DFT (r2SCAN) predicts that monoclinic AgPd₂Te₂ (C2/m, #12) has a wavelength of the reflectance dip of 490 nm and a R_min at the reflectivity dip of 30 %. DFT (r2SCAN) gives tetragonal K₃ZnH₅ (I4/mcm, #140) a modulus of elasticity in shear of 12.9 GPa, a Young's modulus of 31.3 GPa, a Poisson ratio (ν) of 0.21, a D_calc of 2.01 g/cm3, a bulk modulus −V(∂P/∂V) of 17.9 GPa and a universal anisotropy index A^U of 0.17. DFT (r2SCAN) gives Na3PaSn2S6 (C2/m) a Pa 6d electron count per atom (filled states) of 2.8, a Pa 5f electron count per atom (filled states) of 1.6, a centre of gravity of the occupied Pa 5f states with respect to the top of the valence band of -1.80 eV, a Sn 5s electron count per atom (filled states) of 1.9, a centre of gravity of the occupied Sn 5s states with respect to the top of the valence band of -4.99 eV and a Sn 5p electron count per atom (filled states) of 1.6. DFT (r2SCAN) predicts that trigonal HfTiInC (P-3m1, #164) has an ε″ (interband, 0.5 eV) of 22, an ε″ (interband, 0.75 eV) of 29, an ε″ (interband, 1 eV) of 26, an ε″ (interband, 1.25 eV) of 18, an ε″ (interband, 1.5 eV) of 21 and an ε″ (interband, 2 eV) of 20.